A C atom (bonded to 3 H and C; 1.9 Å above the adsorbate-free surface's top heavy atom; one of 7 alike) of intact adsorbed Hf(NEt2)4 on OH-terminated m-HfO2(-111) (terminal OH: 2.3 nm⁻², bridging OH: 2.3 nm⁻²) (at a coverage of 0.57/nm²) was studied in r2SCAN ΔSCF on r2SCAN+rVV10 geometries (remark: its lab check passed, but had no case like this; at best metastable, as a reacted form is lower), where its core-level C 1s binding energy (from the vacuum level of the adsorbate-free surface, calibrated to one measured line) equals 289.22 eV.
A C atom (in C10H14IrO4; bonded to H and 2 C; C-C 1.40 to 1.42 Å) of the adsorbed product of the step O-H* + Ir(acac)3 → O-Ir(acac)2* + Hacac on hydroxylated α-Al2O3(0001) slab carrying 15.3 bridging OH groups per square nanometer of surface (at a coverage of 0.73/nm²) was studied in PBEsol ΔSCF on r2SCAN+rVV10 geometries (remark: its lab check passed, but had no case like this; the product may have lower forms), where its core-level C 1s binding energy (from the vacuum level of the adsorbate-free surface, calibrated to one measured line) equals 287.66 eV.